First-principles data

We ran DD-RSH-CAM on a substitutional scandium impurity at the zinc site (ScZn) in ZnSe (remark: a further charge may be stable; this method missed its lab check) and found that its highest stable charge state is 1 e and its lowest stable net charge is 0.00 e.
When Mg on Sb's site in BiSbTe3 [P2/m] (an ordered alloy) is calculated with DD-RSH-CAM (remark: this method missed its lab check), the highest stable charge state is 0.00 e and the lowest stable net charge is -1 e.
When a substitutional vanadium impurity at the antimony site in stibnite Sb$_2$S$_3$ (on the 4c site with 5 S neighbours at a mean 2.70 Å) is calculated with r2SCAN+rVV10 with HSE06 band edges (remark: a further charge may be stable; this method missed its lab check), the highest stable charge state is 2 e.
We ran r2SCAN with HSE06 band edges on Ni on Al's site in InAl3P4 [P-43m] (an ordered alloy) (remark: a charge may not be stable; this method missed its lab check) and found that its highest stable charge state is 2 e.
When a substitutional iron impurity at the aluminum site (FeAl) in Al$_4$Sb$_3$As [P$\bar{4}$3m] (an ordered alloy) is calculated with DD-RSH-CAM (remark: this method missed its lab check), the highest stable charge state is 0.00 e and the lowest stable net charge is -1 e.
When Cd on Hf's site in HfZrO4 [Cmmm] is calculated with r2SCAN with HSE06 band edges (remark: a further charge may be stable), the highest stable charge state is 0.00 e and the lowest stable net charge is -2 e.
When a substitutional molybdenum impurity at the indium site (MoIn) in InAl$_3$As$_4$ [P$\bar{4}$3m] (an ordered alloy) is calculated with DD-RSH-CAM, the highest stable charge state is 1 e and the lowest stable net charge is -1 e.
We ran DD-RSH-CAM on a substitutional bismuth impurity at the selenium site (BiSe) in MgZn$_7$Se$_8$ [F$\bar{4}$3m] (an ordered alloy, on the 16e site with 4 Zn neighbours at a mean 2.47 Å) (remark: a charge may not be stable; this method missed its lab check) and found that its highest stable charge state is 3 e.
When a gold interstitial (Au$_{\mathrm{i}}$) in Ta$_3$N$_5$ [Cmcm] is calculated with r2SCAN with HSE06 band edges (remark: a further charge may be stable; a lower state may be missing), the highest stable charge state is 3 e and the lowest stable net charge is 1 e.
We ran HSE06 on a Cu-on-Dy substitution in bixbyite dysprosium sesquioxide (at the 8a Wyckoff position with 6 O nearest neighbours, average distance 2.28 Å) (remark: the carriers may be the host's own; a charge may not be stable; this method missed its lab check) and found that its highest stable charge state is 2 e.
When Te on S's site in Zn4SeS3 [P-43m] (an ordered alloy) is calculated with r2SCAN with HSE06 band edges (remark: a further charge may be stable), the highest stable charge state is 1 e and the lowest stable net charge is 0.00 e.
We ran r2SCAN+rVV10 with HSE06 band edges on a nickel interstitial (Ni$_{\mathrm{i}}$) in galena (PbS) [Fm$\bar{3}$m] (remark: a lower state may be missing; a further charge may be stable; a charge may not be stable; this method missed its lab check) and found that its highest stable charge state is 2 e.
We ran DD-RSH-CAM on a substitutional barium impurity at the gallium site (BaGa) in Ga$_3$AlP$_4$ [P$\bar{4}$3m] (an ordered alloy) (remark: this method missed its lab check) and found that its highest stable charge state is 1 e and its lowest stable net charge is -1 e.
We ran r2SCAN+rVV10 with HSE06 band edges on Bi on Pb's site in rock-salt PbSe [Fm-3m] (remark: a further charge may be stable; this method missed its lab check) and found that its highest stable charge state is 1 e and its lowest stable net charge is 0.00 e.
When a substitutional aluminum impurity at the zinc site (AlZn) in MgZn$_3$Se$_4$ [P$\bar{4}$3m] (an ordered alloy) is calculated with DD-RSH-CAM (remark: this method missed its lab check), the highest stable charge state is 1 e and the lowest stable net charge is 0.00 e.
We ran r2SCAN with HSE06 band edges on a substitutional lithium impurity at the zinc site (LiZn) in cubic ZnS (remark: a further charge may be stable; this method missed its lab check) and found that its highest stable charge state is 0.00 e and its lowest stable net charge is -1 e.
We ran HSE06 on a boron interstitial (B$_{\mathrm{i}}$) in Al$_2$SbAs [P$\bar{4}$m2] (an ordered alloy) (remark: a lower state may be missing; this method missed its lab check) and found that its highest stable charge state is 1 e and its lowest stable net charge is -1 e.
When a substitutional palladium impurity at the gallium site (PdGa) in GaAl$_7$N$_8$ [Cm] (an ordered alloy) is calculated with HSE06 (remark: a charge may not be stable), the highest stable charge state is 2 e.
We ran HSE06 on interstitial Ag in luzonite Ga3AlAs4 [P-43m] (an ordered alloy) (remark: a lower state may be missing; this method missed its lab check) and found that its highest stable charge state is 1 e.
We ran HSE06 on a substitutional lithium impurity at the scandium site (LiSc) in ScAl$_7$N$_8$ [Cm] (an ordered alloy) (remark: a further charge may be stable) and found that its highest stable charge state is 3 e and its lowest stable net charge is -2 e.
We ran DD-RSH-CAM on a substitutional cerium impurity at the magnesium site (CeMg) in MgZnO$_2$ [Pmc2$_1$] (an ordered alloy) (remark: a further charge may be stable; not checked against measurements) and found that its highest stable charge state is 2 e and its lowest stable net charge is 0.00 e.
We ran HSE06 on a substitutional gold impurity at the lead site (AuPb) in orthorhombic perovskite PbZrO$_3$ [Pbam] (on the 4h site with 8 O neighbours at a mean 2.73 Å) and found that its highest stable charge state is 3 e and its lowest stable net charge is -3 e.